LaAgZnAs2 in P3m1, +1.8% shear strain between [1-100] and [0001]
functional: MACE-MPA-0 (machine-learned potential)
min. optical phonon freq. at Γ (imag. as negative): 60.08 cm-1

spinel magnesium scandium sulfide, initially I-42d
functional: PBEsol
min. optical phonon freq. at Γ (imag. as negative): 85.47 cm-1

SiGe in Amm2, +2.4% biaxial strain in (100), no Poisson relaxation
functional: GFN1-xTB (tight binding)
min. optical phonon freq. at Γ (imag. as negative): 66.57 cm-1

Al4AsP3 in P-43m, (111) biaxial strain, ε = -0.75%
functional: PBEsol
min. optical phonon freq. at Γ (imag. as negative): 110.8 cm-1

Li2NaSb in Fm-3m, lattice parameters set to Li2NaBi values
functional: PET-OMAD-S+D3(BJ) (machine-learned potential)
min. optical phonon freq. at Γ (imag. as negative): 143.2 cm-1

Zn3Pt3Si2 in Pmmm
functional: MACE-MPA-0 (machine-learned potential)
min. optical phonon freq. at Γ (imag. as negative): -48.02 cm-1

MgSnSi2O7 in C2
functional: MACE-MPA-0 (machine-learned potential)
min. optical phonon freq. at Γ (imag. as negative): 95.35 cm-1

BaPbSn2O6 in Amm2, (001) biaxial strain, ε = -0.5%
functional: PET-OMAD-S+D3(BJ) (machine-learned potential)
min. optical phonon freq. at Γ (imag. as negative): -29.50 cm-1

InGaS2 in P-6m2
functional: optB88-vdW
min. optical phonon freq. at Γ (imag. as negative): 27.72 cm-1

PdNi3Si4 in Pm
functional: GFN1-xTB (tight binding)
remark: doubtful: it relaxed to a cell whose proportions differ from the given one's by over 8%
min. optical phonon freq. at Γ (imag. as negative): 71.52 cm-1

CuPt-ordered Ga2AsSb in R3m
functional: PBE
min. optical phonon freq. at Γ (imag. as negative): 49.65 cm-1

InAl2AsSb2 in Cm
functional: PBEsol
min. optical phonon freq. at Γ (imag. as negative): 48.32 cm-1

CdZnSeTe in R3m
functional: SevenNet-0 (machine-learned potential)
min. optical phonon freq. at Γ (imag. as negative): 40.03 cm-1

KNaSe in F-43m
functional: r2SCAN
min. optical phonon freq. at Γ (imag. as negative): 124.0 cm-1

Sn2GeSi in P3m1, (0001) biaxial strain, ε = -0.75%
functional: GFN1-xTB (tight binding)
min. optical phonon freq. at Γ (imag. as negative): 24.28 cm-1

antifluorite Rb2Se in Fm-3m
functional: LAK
min. optical phonon freq. at Γ (imag. as negative): 78.25 cm-1

ScFeO3 in R3c
functional: PET-OMat-S (machine-learned potential)
min. optical phonon freq. at Γ (imag. as negative): 178.9 cm-1

InGa3TeSe3 in P3m1, pressurized to 6 GPa
functional: r2SCAN+D4
min. optical phonon freq. at Γ (imag. as negative): 31.00 cm-1

K2ScCuI6 in Fm-3m
functional: PET-OMat-S (machine-learned potential)
min. optical phonon freq. at Γ (imag. as negative): -33.39 cm-1

L10 AuCu, (001) biaxial strain, ε = +1%
functional: PET-OMat-S (machine-learned potential)
remark: doubtful: it relaxed to a cell whose proportions differ from the given one's by over 8%
min. optical phonon freq. at Γ (imag. as negative): 151.5 cm-1

AuCuSn2 in Pmma
functional: PBEsol
min. optical phonon freq. at Γ (imag. as negative): 32.35 cm-1

LuNi2Si2 in I4/mmm
functional: r2SCAN
min. optical phonon freq. at Γ (imag. as negative): 135.3 cm-1

sodium orthovanadate (Na3VO4) in I-42m
functional: r2SCAN
min. optical phonon freq. at Γ (imag. as negative): 136.5 cm-1
average electronic part of the relative permittivity: 2.564
isotropically averaged refractive index n(λ → ∞): 1.601
signed birefringence (nε − nω): -0.001

Sr2PtO2S2 in Imm2
functional: MACE-MPA-0 (machine-learned potential)
min. optical phonon freq. at Γ (imag. as negative): -88.00 cm-1

α-calcium fluoride
functional: PW91
min. optical phonon freq. at Γ (imag. as negative): 234.8 cm-1

FePd3 in Pmmm
functional: PET-OMat-S (machine-learned potential)
min. optical phonon freq. at Γ (imag. as negative): 90.40 cm-1

Ga2AlN3 in Imm2, +2% uniaxial strain parallel to [010]
functional: r2SCAN
min. optical phonon freq. at Γ (imag. as negative): 183.2 cm-1
average electronic part of the relative permittivity: 5.045
isotropically averaged refractive index n(λ → ∞): 2.246

InAl5N6 in R32
functional: PBE
min. optical phonon freq. at Γ (imag. as negative): -239.9 cm-1
average electronic part of the relative permittivity: 5.206
isotropically averaged refractive index n(λ → ∞): 2.282
signed birefringence (nε − nω): 0.178

A15 Zr3Au in Pm-3n
functional: PBEsol
min. optical phonon freq. at Γ (imag. as negative): 88.86 cm-1

ScGaO3 in R32, -1.2% biaxial strain in the (0001) plane
functional: SevenNet-l3i5 (machine-learned potential)
min. optical phonon freq. at Γ (imag. as negative): 159.5 cm-1

Pb2SSe in R-3m, (0001) biaxial strain, ε = +1.5%
functional: PET-MAD-S 1.6 (machine-learned potential)
min. optical phonon freq. at Γ (imag. as negative): 39.46 cm-1

hydrophilite (calcium chloride), (100) biaxial strain, ε = -1%
functional: PBEsol
min. optical phonon freq. at Γ (imag. as negative): 17.51 cm-1
average electronic part of the relative permittivity: 2.874
isotropically averaged refractive index n(λ → ∞): 1.695
observed: unstrained CaCl2 (Pnnm): refractive index 1.52 (at 589 nm, 298 K)